{"formula": "aqueous cleavage of the Si-O bond of Si(OH)3-OB(OH)3⁻ (a cluster model of borosilicate glass) by F⁻ with NH4⁺", "case": "3 additional explicit water molecules, 1 M preassociated etchant, associative pathway", "xc": "ωB97M-V/C-PCM//B3LYP-D4", "remark": "this method missed its lab check; the change with temperature is unreliable", "decadic logarithm of the Eyring–Polanyi rate per bond in s⁻¹ at 80 °C with the pre-formed etchant complex at 1 mol dm⁻³": 5.3}
{"formula": "the aqueous cleavage of the Ge-Ge bond of Ge(OH)2F-GeH3 (a cluster model of germanium) by HF2⁻", "case": "3 further explicit waters, etchant at 1 mol/L, associative path", "xc": "r²SCAN-D4/SMD//B3LYP-D4", "remark": "this method missed its lab check; the change with temperature is unreliable; B3LYP-D4 and ωB97M-V disagree, so the saddle may be misplaced; ωB97M-V's barriers for Ge and SiGe are far above those from measured etch rates", "log10 k (Eyring, per bond, k in s⁻¹, 80 °C, 1 M etchant)": -6.2}
{"formula": "wet-etch step in which aqueous F⁻ together with NH₄⁺ breaks the Si-Ge bond of Si(OH)₃-GeH₃ (cluster model for SiGe)", "case": "3 additional explicit water molecules, 1 M preassociated etchant, associative pathway", "xc": "ωB97M-V/C-PCM//B3LYP-D4", "remark": "this method missed its lab check; the change with temperature is unreliable; ωB97M-V's barriers for Ge and SiGe are far above those from measured etch rates", "decadic logarithm of the Eyring–Polanyi rate per bond in s⁻¹ at 80 °C with the pre-formed etchant complex at 1 mol dm⁻³": 6.2}
{"formula": "aqueous cleavage of the Si-O bond of Si(CH₂CH₂CF₃)(OH)₂-OSiH₃ (a cluster model of a low-k film or a silane's monolayer) by water (helped by H₃PO₄)", "case": "extra explicit waters: 3, etchant: 1 M, mechanism: associative", "xc": "ωB97M-V/C-PCM//B3LYP-D4", "remark": "this method missed its lab check; the change with temperature is unreliable", "log10 k (Eyring, per bond, k in s⁻¹, 80 °C, 1 M etchant)": -4.6, "log10 k (Eyring, per bond, k in s⁻¹, 160 °C, 1 M etchant)": -3.8}
{"formula": "HF attack on an In(OH)₂(H₂O)-NHIn(OH)₂(H₂O) cluster representing InN with In–N bond rupture in aqueous medium", "case": "3 additional explicit water molecules, 1 M etchant, pathway in which the metal first binds the incoming group", "xc": "r²SCAN-D4/SMD//B3LYP-D4", "remark": "this method missed its lab check; the change with temperature is unreliable; the metal has fewer neighbors than in many solids, so may react far more easily than its film; the metal may hold too few waters; ωB97M-V's barriers on metals are below measured ones; forms with a further bridge, which can be much lower, were left out", "log10 k (Eyring, per bond, k in s⁻¹, 80 °C, 1 M etchant)": 4.8}
{"formula": "hydrolysis of the Si–N bond in the silicon nitride cluster model SiF₃-NHSiH₃ by water in aqueous solution", "case": "pure water, 4 explicit water molecules added, via the associative pathway", "xc": "LC-ωPBE-D3(BJ)/SMD//B3LYP-D4", "remark": "this method missed its lab check; the change with temperature is unreliable; rough, as its top isn't a saddle; ωB97M-V's Si-N barriers are far below those from measured etch rates", "common logarithm of the transition-state theory (TST) rate per bond per second in pure water at 80 °C": 7.5, "common logarithm of the transition-state theory (TST) rate per bond per second in pure water at 160 °C": 6.9}
{"formula": "the aqueous cleavage of the Si-N bond of Si(CH2SiH3)(OH)2-NHSiH3 (a cluster model of SiCN) by H2PO4⁻", "case": "3 further explicit waters, etchant at 1 mol/L, associative path", "xc": "LC-ωPBE-D3(BJ)/SMD//B3LYP-D4", "remark": "this method missed its lab check; the change with temperature is unreliable; ωB97M-V's Si-N barriers are far below those from measured etch rates", "log10 k (Eyring, per bond, k in s⁻¹, 80 °C, 1 M etchant)": 2.2, "log10 k (Eyring, per bond, k in s⁻¹, 160 °C, 1 M etchant)": 2.3}
{"formula": "F⁻ attack on a Ge(SiH₃)(OH)F-SiH₃ cluster representing SiGe with Ge–Si bond rupture in aqueous medium", "case": "extra explicit waters: 3, etchant: 1 M, mechanism: associative", "xc": "r²SCAN-D4/SMD//B3LYP-D4", "remark": "this method missed its lab check; the change with temperature is unreliable; B3LYP-D4 and ωB97M-V disagree, so the saddle may be misplaced; ωB97M-V's barriers for Ge and SiGe are far above those from measured etch rates", "log10 k (Eyring, per bond, k in s⁻¹, 80 °C, 1 M etchant)": -7.4}
{"formula": "OH⁻-induced rupture of the Ge–Ge bond in the model germanium cluster GeH(GeH₃)(OH)-GeH₃ in water with N(CH₃)₄⁺ present", "case": "3 additional explicit water molecules, 1 M preassociated etchant, associative pathway", "xc": "LC-ωPBE-D3(BJ)/SMD//B3LYP-D4", "remark": "this method missed its lab check; the change with temperature is unreliable; ωB97M-V's barriers for Ge and SiGe are far above those from measured etch rates", "decadic logarithm of the Eyring–Polanyi rate per bond in s⁻¹ at 80 °C with the pre-formed etchant complex at 1 mol dm⁻³": 0.3}
{"formula": "Ga–O bond-breaking reaction with two HF in aqueous etching of Ga₂O₃, modeled by the Ga(OH)₂(H₂O)-OGa(OH)₂(H₂O) cluster", "case": "with 3 extra waters treated explicitly, 1 mol L⁻¹ preassembled etchant, metal first coordinates the incoming group", "xc": "r²SCAN-D4/SMD//B3LYP-D4", "remark": "this method missed its lab check; the change with temperature is unreliable; the metal has fewer neighbors than in many solids, so may react far more easily than its film; the metal may hold too few waters; ωB97M-V's barriers on metals are below measured ones; forms with a further bridge, which can be much lower, were left out", "decadic logarithm of the Eyring–Polanyi rate per bond in s⁻¹ at 80 °C with the pre-formed etchant complex at 1 mol dm⁻³": 7.8}
{"formula": "the aqueous cleavage of the Zr-O bond of Zr(OH)3-OZr(OH)3 (a cluster model of ZrO2) by H3PO4", "case": "no further explicit waters, etchant at 1 mol/L, a path on which the metal first binds the new group", "xc": "PBE0-D3(BJ)/SMD//B3LYP-D4", "remark": "this method missed its lab check; the change with temperature is unreliable; the metal has fewer neighbors than in many solids, so may react far more easily than its film; the metal may hold too few waters; ωB97M-V's barriers on metals are below measured ones; forms with a further bridge, which can be much lower, were left out", "log10 k (Eyring, per bond, k in s⁻¹, 80 °C, 1 M etchant)": 5.1, "log10 k (Eyring, per bond, k in s⁻¹, 160 °C, 1 M etchant)": 6.4}
{"formula": "H₃PO₄-assisted hydrolysis of the Si–N bond in the silicon nitride cluster model Si(OH)₃-NH₂ in aqueous solution", "case": "extra explicit waters: 3, etchant: 1 M, mechanism: associative", "xc": "LC-ωPBE-D3(BJ)/SMD//B3LYP-D4", "remark": "this method missed its lab check; the change with temperature is unreliable; another of the molecules may react from a side branch more easily; ωB97M-V's Si-N barriers are far below those from measured etch rates", "log10 k (Eyring, per bond, k in s⁻¹, 80 °C, 1 M etchant)": 7.8, "log10 k (Eyring, per bond, k in s⁻¹, 160 °C, 1 M etchant)": 6.9}
{"formula": "F⁻ attack on a Ti(OH)₃-OTi(OH)₃ cluster representing TiO₂ with Ti–O bond rupture in aqueous medium", "case": "6 additional explicit water molecules, 1 M etchant, pathway in which the metal first binds the incoming group", "xc": "PBE0-D3(BJ)/SMD//B3LYP-D4", "remark": "this method missed its lab check; the change with temperature is unreliable; the metal has fewer neighbors than in many solids, so may react far more easily than its film; the metal may hold too few waters; ωB97M-V's barriers on metals are below measured ones; forms with a further bridge, which can be much lower, were left out", "log10 k (Eyring, per bond, k in s⁻¹, 80 °C, 1 M etchant)": 5.2}
{"formula": "Hf-O bond-breaking step in wet etching of HfO₂ (modeled by the Hf(OH)₃-OHf(OH)₃ cluster) by liquid water", "case": "no extra explicit waters, [etchant] = 1 mol/L, by hydrolysis", "xc": "ωB97M-V/C-PCM//B3LYP-D4", "remark": "this method missed its lab check; the change with temperature is unreliable; the metal has fewer neighbors than in many solids, so may react far more easily than its film; the metal may hold too few waters; ωB97M-V's barriers on metals are below measured ones; forms with a further bridge, which can be much lower, were left out", "common logarithm of the transition-state theory (TST) rate per bond per second in pure water at 80 °C": 1.2, "common logarithm of the transition-state theory (TST) rate per bond per second in pure water at 160 °C": 3.3}
{"formula": "Si-O bond-breaking step in wet etching of SiO₂ (modeled by the SiF₃-OSi(OH)₃ cluster) by liquid water", "case": "A-type (associative) path, +1 explicit H2O, neat water", "xc": "r²SCAN-D4/SMD//B3LYP-D4", "remark": "this method missed its lab check; the change with temperature is unreliable; the vibrations don't confirm a saddle", "common logarithm of the transition-state theory (TST) rate per bond per second in pure water at 80 °C": 5.4, "common logarithm of the transition-state theory (TST) rate per bond per second in pure water at 160 °C": 5.2}
{"formula": "wet-etch step in which H₃PO₄ in water breaks the Ge-O bond of Ge(OH)F₂-OSiH₃ (cluster model of the oxide formed on SiGe)", "case": "extra explicit waters: 3, etchant: 1 M, mechanism: associative", "xc": "ωB97M-V/C-PCM//B3LYP-D4", "remark": "this method missed its lab check; the change with temperature is unreliable", "log10 k (Eyring, per bond, k in s⁻¹, 80 °C, 1 M etchant)": 7.9, "log10 k (Eyring, per bond, k in s⁻¹, 160 °C, 1 M etchant)": 6.9}
{"formula": "aqueous cleavage of the In-O bond of In(OH)2(H2O)-OSn(OH)3 (a cluster model of an oxide of In, Ga, Zn or Sn, such as IGZO or ITO) by water", "case": "hydrolytic cleavage in neat water with 3 additional explicit waters", "xc": "PBE0-D3(BJ)/SMD//B3LYP-D4", "remark": "this method missed its lab check; the change with temperature is unreliable; the metal has fewer neighbors than in many solids, so may react far more easily than its film; the metal may hold too few waters; ωB97M-V's barriers on metals are below measured ones; forms with a further bridge, which can be much lower, were left out", "common logarithm of the transition-state theory (TST) rate per bond per second in pure water at 80 °C": 6.4, "common logarithm of the transition-state theory (TST) rate per bond per second in pure water at 160 °C": 7.5}
{"formula": "aqueous Si-O scission with OH⁻ as the etching species (Si(OSiH₃)(OH)₂-OSiH₃ cluster for SiO₂)", "case": "extra explicit waters: 2, etchant: 1 M, mechanism: associative", "xc": "LC-ωPBE-D3(BJ)/SMD//B3LYP-D4", "remark": "this method missed its lab check; the change with temperature is unreliable", "log10 k (Eyring, per bond, k in s⁻¹, 80 °C, 1 M etchant)": 4.1}
{"formula": "aqueous oxidation of the Ge-Ge bond of GeH2-Ge on an edge of a ten-atom cage cut from germanium and capped with H, as on a (100) face (a cluster model of germanium) by H2O2", "case": "oxidation in a single elementary step, 1 molar etchant, 3 more waters included explicitly", "xc": "LC-ωPBE-D3(BJ)/SMD//B3LYP-D4", "remark": "this method missed its lab check; the change with temperature is unreliable; B3LYP-D4 and ωB97M-V disagree, so the saddle may be misplaced; ωB97M-V's barriers for Ge and SiGe are far above those from measured etch rates", "log10 k (Eyring, per bond, k in s⁻¹, 80 °C, 1 M etchant)": -18.8}
{"formula": "Si–Si bond cleavage by water in the Si cluster model SiF₃-Si(OH)₃ in the aqueous phase", "case": "pure water, 3 explicit water molecules added, via the associative pathway", "xc": "r²SCAN-D4/SMD//B3LYP-D4", "remark": "this method missed its lab check; the change with temperature is unreliable", "common logarithm of the transition-state theory (TST) rate per bond per second in pure water at 80 °C": -1.3, "common logarithm of the transition-state theory (TST) rate per bond per second in pure water at 160 °C": -0.4}
{"formula": "aqueous reaction Si(OH)₃-OSi(NH₂)₃ + H2O (Si-O bond cleavage, silicon oxynitride cluster model)", "case": "pure water, 3 explicit water molecules added, via the associative pathway", "xc": "r²SCAN-D4/SMD//B3LYP-D4", "remark": "this method missed its lab check; the change with temperature is unreliable", "common logarithm of the transition-state theory (TST) rate per bond per second in pure water at 80 °C": 2.5, "common logarithm of the transition-state theory (TST) rate per bond per second in pure water at 160 °C": 2.5}
{"formula": "aqueous cleavage of the Si-C bond of Si(OH)2-CH2 in the ring Si(OH)2CH2(SiH2CH2)2 (a cluster model of SiC or SiCO) by HF", "case": "extra explicit waters: 3, etchant: 1 M, mechanism: associative", "xc": "LC-ωPBE-D3(BJ)/SMD//B3LYP-D4", "remark": "this method missed its lab check; the change with temperature is unreliable; a lower path may exist", "log10 k (Eyring, per bond, k in s⁻¹, 80 °C, 1 M etchant)": -15.7}
{"formula": "aqueous cleavage of the Si-O bond of Si(OH)2-O in the ring Si(OH)2O(SiH2O)4 (a cluster model of SiO2) by two HF", "case": "3 additional explicit water molecules, 1 M preassociated etchant, associative pathway", "xc": "PBE0-D3(BJ)/SMD//B3LYP-D4", "remark": "this method missed its lab check; the change with temperature is unreliable", "decadic logarithm of the Eyring–Polanyi rate per bond in s⁻¹ at 80 °C with the pre-formed etchant complex at 1 mol dm⁻³": 3.2}
{"formula": "aqueous W-O scission with OH⁻ as the etching species (WO₂(OH)-OWO₂OH cluster for WO₃)", "case": "1 M etchant, +4 explicit H2O, hydrolytic cleavage", "xc": "PBE0-D3(BJ)/SMD//B3LYP-D4", "remark": "this method missed its lab check; the change with temperature is unreliable; the metal has fewer neighbors than in many solids, so may react far more easily than its film; the metal may hold too few waters; ωB97M-V's barriers on metals are below measured ones; forms with a further bridge, which can be much lower, were left out", "log10 k (Eyring, per bond, k in s⁻¹, 80 °C, 1 M etchant)": 5.8}
{"formula": "breaking of the silicon-oxygen (Si-O) bond of Si(CH₂OH)(OH)₂-OSiH₃, a cluster model of a low-k film or a silane monolayer, by H₃PO₄ in water", "case": "extra explicit waters: 3, etchant: 1 M, mechanism: associative", "xc": "LC-ωPBE-D3(BJ)/SMD//B3LYP-D4", "remark": "this method missed its lab check; the change with temperature is unreliable", "log10 k (Eyring, per bond, k in s⁻¹, 80 °C, 1 M etchant)": 1.6, "log10 k (Eyring, per bond, k in s⁻¹, 160 °C, 1 M etchant)": 1.5}
{"formula": "the aqueous cleavage of the Si-O bond of SiF-O at a corner of the cube Si8O12, whose other corners bear H (a cluster model of SiO2) by HF2⁻", "case": "3 further explicit waters, etchant at 1 mol/L, associative path", "xc": "LC-ωPBE-D3(BJ)/SMD//B3LYP-D4", "remark": "this method missed its lab check; the change with temperature is unreliable", "log10 k (Eyring, per bond, k in s⁻¹, 80 °C, 1 M etchant)": 3.3}
{"formula": "aqueous HF/H₃O⁺ cleavage of the Si-H bond in SiH₃-H", "case": "3 more waters included explicitly, 1 mol dm⁻³ etchant with its components already associated, proceeds directly with no adduct", "xc": "PBE0-D3(BJ)/SMD//B3LYP-D4", "remark": "this method missed its lab check; the change with temperature is unreliable", "decadic logarithm of the Eyring–Polanyi rate per bond in s⁻¹ at 80 °C with the pre-formed etchant complex at 1 mol dm⁻³": -1.9}
{"formula": "HF attack on a Si(GeH₃)(OH)₂-GeH₃ cluster representing SiGe with Si–Ge bond rupture in aqueous medium", "case": "no additional explicit H2O molecules, 1 mol/L etchant, direct route without an adduct", "xc": "ωB97M-V/C-PCM//B3LYP-D4", "remark": "this method missed its lab check; the change with temperature is unreliable; ωB97M-V's barriers for Ge and SiGe are far above those from measured etch rates", "log10 k (Eyring, per bond, k in s⁻¹, 80 °C, 1 M etchant)": -12.3}
{"formula": "the aqueous cleavage of the Sc-N bond of Sc(OH)F(H2O)-NHSc(OH)2(H2O) (a cluster model of ScN) by H3PO4", "case": "3 further explicit waters, etchant at 1 mol/L, a path on which the metal first binds the new group", "xc": "r²SCAN-D4/SMD//B3LYP-D4", "remark": "this method missed its lab check; the change with temperature is unreliable; the metal has fewer neighbors than in many solids, so may react far more easily than its film; the metal may hold too few waters; ωB97M-V's barriers on metals are below measured ones; forms with a further bridge, which can be much lower, were left out", "log10 k (Eyring, per bond, k in s⁻¹, 80 °C, 1 M etchant)": 5.8, "log10 k (Eyring, per bond, k in s⁻¹, 160 °C, 1 M etchant)": 7.1}
{"formula": "aqueous-phase hydrolysis of the Si-O linkage by H₃O⁺ in the SiF₃-OSiH₃ cluster representing SiO₂", "case": "extra explicit waters: 6, etchant: 1 M, mechanism: associative", "xc": "PBE0-D3(BJ)/SMD//B3LYP-D4", "remark": "this method missed its lab check; the change with temperature is unreliable; rough, as its top isn't a saddle; probably too high, as the hydronium must stay beside the bond", "log10 k (Eyring, per bond, k in s⁻¹, 80 °C, 1 M etchant)": 5.3, "log10 k (Eyring, per bond, k in s⁻¹, 160 °C, 1 M etchant)": 4.9}
{"formula": "SiGe etching by aqueous HF₂⁻ plus NH₄⁺ (cluster Si(GeH₃)₂(OH)-GeH₃, Si-Ge bond broken)", "case": "3 additional explicit water molecules, 1 M preassociated etchant, associative pathway", "xc": "r²SCAN-D4/SMD//B3LYP-D4", "remark": "this method missed its lab check; the change with temperature is unreliable; ωB97M-V's barriers for Ge and SiGe are far above those from measured etch rates", "decadic logarithm of the Eyring–Polanyi rate per bond in s⁻¹ at 80 °C with the pre-formed etchant complex at 1 mol dm⁻³": 2.0}
{"formula": "Si-C cleavage by F⁻(aq) in Si(OH)₃-CH₂Si(OH)₃ (cluster model for SiC or SiCO)", "case": "extra explicit waters: 3, etchant: 1 M, mechanism: associative", "xc": "ωB97M-V/C-PCM//B3LYP-D4", "remark": "this method missed its lab check; the change with temperature is unreliable", "log10 k (Eyring, per bond, k in s⁻¹, 80 °C, 1 M etchant)": -6.2}